Simulation summary

Compound & Case & Theory & Remark & Result \\
\hline
crystalline CrMo deposited on ZrO$_2$, with 2 O/nm² at the interface & - & r2SCAN with HSE06 band edges & a learned potential made the glass; doubtful & φ$_{Bp}$ 3.836 eV \\
I4/mcm CuAl2(110) on P63/mmc LaSeF(0001) & - & r2SCAN+rVV10 & - & shortest nearest-neighbour distance across the interface 2.46 Å; interface dipole barrier -0.03 eV \\
P4/mmm TaRu(110) on P63/mmc Ti2AlC(0001) & - & r2SCAN+rVV10 & - & ideal work of separation 5.17 J/m²; shortest nearest-neighbour distance across the interface 2.72 Å; contact potential across the interface -0.08 eV \\
hexagonal NaO (0001)/orthorhombic InGaN$_2$ (100) [wurtzite (11-20)] heterojunction & - & r2SCAN+rVV10 with HSE06 band edges & - & hole barrier from the film into the substrate -1.29 eV; electron barrier from the substrate into the film 1.09 eV \\
substitutional La on the Ni site at the NiSi(100)/Si(111) interface & 1.3 × 10¹⁴ atoms per square centimeter & r2SCAN meta-GGA & another sort of site lies lower; the contact is strongly strained; an idealized interface; this method failed its lab check & energy on the substitutional site in the interior of Si relative to the main interface site 2.36 eV; ΔE (substituting for Si in Si atomic layer 2, relative to the main interface site) -0.90 eV; ΔE(X_Ni, interface) vs. main interface site 0.01 eV; energy with respect to the main interfacial site when replacing nickel in the first atomic layer of NiSi 0.08 eV; E(Ni site, 4th atomic layer of NiSi) − E(main interface site) 0.00 eV; substitutional impurity energy on the nickel site in the bulk region of NiSi, referenced to the principal interface site 2.59 eV \\
CsCl-type YbPd (110) on a cubic Cu$_3$TaSe$_4$ (110) substrate & - & r2SCAN+rVV10 & this method failed a lab check: work of separation & ideal work of separation 1.40 J/m² \\
orthorhombic Ni$_2$Ge (101) on a trigonal BaMg$_2$P$_2$ (0001) substrate & - & r2SCAN+rVV10 & this method failed a lab check: work of separation & ideal work of separation 1.50 J/m² \\
amorphous Ta0.6Mg0.4O1.9 on GaN & - & r2SCAN meta-GGA & a learned potential made the glass & dielectric layer mass density 6.147 g/cm3; insulator ε$_∞$ 3.558 \\
I4/mmm Pa(110) on P63mc CdS(0001)A & - & r2SCAN+rVV10 & this method failed a lab check: work of separation & ideal work of separation 1.52 J/m² \\
film of CsCl-type ThTe (100) on tetragonal WO$_3$ (001) & - & r2SCAN+rVV10 with HSE06 band edges & this method failed a lab check: a barrier's change between two metals on one substrate & φ$_{Bn}$ -1.02 eV; φ$_{Bp}$ 2.68 eV \\
Sn-terminated orthorhombic perovskite-structured SrSnO$_3$ (010) covered by NiAl (110) & - & r2SCAN+rVV10 & - & metal–substrate distance 1.72 Å \\
Pca21 HfO2(100) on Fm-3m TiC(100) & - & r2SCAN+rVV10 & this method missed its lab check & film material's bulk k-value (static, out-of-plane) 18.5; bulk-crystal electronic permittivity of the film material in the film's out-of-plane direction 4.67 \\
YB$_{12}$/ZnO (000$\bar{1}$) & - & r2SCAN meta-GGA & - & interface energy per unit area -2.06 J/m² \\
orthorhombic perovskite-structured LaScO$_3$ (001) covered by Mo (110) & - & r2SCAN+rVV10 & this method failed a lab check: a work of adhesion's change between two substrates & ideal work of separation 1.96 J/m²; adhesion work (no more than twice the surface energy of the metal) 1.96 J/m²; Young's contact angle 115 degrees \\
C54-TiSi$_2$(111)//Si(001) interface, Sn on Si site & 1.12 × 10¹⁴ atoms per square centimeter & HSE06 hybrid DFT & an idealized interface; the same calculation in r2SCAN failed its lab check & E$_{seg}$ (from bulk Si) -0.48 eV; dopant energy at the interface minus that in bulk C54-TiSi$_2$ -1.30 eV; dopant redistribution energy from Si bulk into C54-TiSi$_2$ bulk 0.81 eV; change in n-type Schottky barrier height (doped − undoped) -0.01 eV \\
cubic CaS (100)/δ-UO$_3$ (100) heterojunction & - & r2SCAN+rVV10 with HSE06 band edges & - & hole barrier from the film into the substrate 0.51 eV; electron barrier from the substrate into the film 1.57 eV \\
bilayer with MgAl$_2$Se$_4$ on top of MoSTe & - & HSE06 with r2SCAN's spin-orbit shift & - & computed band gap of the bottom layer 1.490 eV; computed band gap of the top layer 2.101 eV \\
Pd$_3$P/6H-SiC (000$\bar{1}$) & - & r2SCAN meta-GGA & - & interface energy per unit area 1.09 J/m² \\
film of cubic LaMg (110) on cubic Si (110) & - & r2SCAN+rVV10 with HSE06 band edges & this method failed a lab check: a barrier's change between two metals on one substrate & φ$_{Bn}$ 0.39 eV; φ$_{Bp}$ 0.73 eV \\
orthorhombic AlGaN$_2$ (010) on a cubic HfN (100) substrate & - & r2SCAN+rVV10 & this method missed its lab check & film material's bulk k-value (static, out-of-plane) 8.62; bulk-crystal electronic permittivity of the film material in the film's out-of-plane direction 4.74 \\
P63/mmc PtSn(10-10) on P31c Si3N4(10-10) & - & r2SCAN+rVV10 with HSE06 band edges & this method failed a lab check: a barrier's change between two metals on one substrate & φ$_{Bn}$ 4.13 eV; φ$_{Bp}$ 2.02 eV \\
film of hexagonal Ho (10$\bar{1}$0) on 1:2 ordered perovskite Ba$_3$MgNb$_2$O$_9$ (01$\bar{1}$1) & - & r2SCAN+rVV10 with HSE06 band edges & this method failed a lab check: a barrier's change between two metals on one substrate; 4f levels left out & φ$_{Bn}$ 0.20 eV; φ$_{Bp}$ 4.05 eV \\
Al$_x$Ga$_{1-x}$N (x = 0.3125)/In$_{0.0625}$Al$_{0.4375}$Ga$_{0.5}$N heterojunction grown on GaN(10$\bar{1}$0) & - & HSE06 + SOC & this method failed a lab check: barrier for holes & hole barrier from the first layer into the second layer 0.065 eV \\
hexagonal V$_2$AlC (0001) on a tetragonal Cu$_2$CdGeSe$_4$ (103) substrate & - & r2SCAN+rVV10 & this method failed a lab check: work of separation & ideal work of separation 3.22 J/m² \\